{"formula": "Sr3InO", "sg": "C2/c", "xc": "r²SCAN+rVV10", "absorption cross section per unit volume of a small sphere in water from 400 to 700 nm [μm²/μm³]": 37, "absorption cross section per unit volume of a small sphere in water from 700 to 1350 nm [μm²/μm³]": 12}
{"formula": "AgZnNiF₆", "sg": "No. 15", "xc": "r²SCAN+U", "per-atom electron population of the occupied Ag(4d) states": 9.3, "barycentre of the filled part of the Ag 4d band referenced to the valence band edge Ev [eV]": -2.23, "per-atom electron population of the occupied Zn(3d) states": 9.9, "barycentre of the filled part of the Zn 3d band referenced to the valence band edge Ev [eV]": -3.68, "per-atom electron population of the occupied Ni(3d) states": 8.1, "barycentre of the filled part of the Ni 3d band referenced to the valence band edge Ev [eV]": -2.04}
{"formula": "C₁₆H₁₆CuN₂S₄", "sg": "No. 14", "xc": "r²SCAN+rVV10", "per-atom electron population of the occupied N(2p) states": 2.7, "barycentre of the filled part of the N 2p band referenced to the valence band edge Ev [eV]": -6.12, "per-atom electron population of the occupied H(1s) states": 0.7, "barycentre of the filled part of the H 1s band referenced to the valence band edge Ev [eV]": -6.75, "per-atom electron population of the occupied Cu(3d) states": 9.5, "barycentre of the filled part of the Cu 3d band referenced to the valence band edge Ev [eV]": -2.90}
{"formula": "KMn₅S₈", "sg": "No. 2", "xc": "r2SCAN meta-GGA", "minimum manganese–sulfur bond distance d_min [Å]": 2.31, "minimum potassium–sulfur bond distance d_min [Å]": 3.22}
{"formula": "KScGeS₄", "sg": "No. 11", "xc": "r²SCAN+rVV10", "EFG Vzz (K) [×10²¹ V/m²]": -0.93, "potassium electric field gradient (EFG) asymmetry parameter": 0.87, "absolute value of the nuclear quadrupole coupling constant of potassium [MHz]": 1.35, "highest K NQR frequency [MHz]": 0.757, "EFG Vzz (Sc) [×10²¹ V/m²]": -3.32, "scandium electric field gradient (EFG) asymmetry parameter": 0.81}
{"formula": "PrNiP", "sg": "No. 194", "xc": "r2SCAN meta-GGA", "elastic constant C11 [GPa]": 205, "elastic constant C12 [GPa]": 87.1, "elastic constant C13 [GPa]": 87.3, "elastic constant C33 [GPa]": 151, "elastic constant C44 [GPa]": 62.5}
{"formula": "La₂PdAu₃Si₄", "sg": "No. 115", "xc": "r2SCAN meta-GGA", "minimum gold–silicon bond distance d_min [Å]": 2.52, "minimum palladium–silicon bond distance d_min [Å]": 2.54, "minimum lanthanum–silicon bond distance d_min [Å]": 3.34}
{"formula": "AlOF", "sg": "No. 59", "xc": "r²SCAN+SOC", "valence-band spin splitting [meV]": 0.00, "α (VB spin splitting) [eV Å]": 0.00, "conduction-band spin splitting [meV]": 0.00, "spin-splitting strength α in the conduction band [eV Å]": 0.00}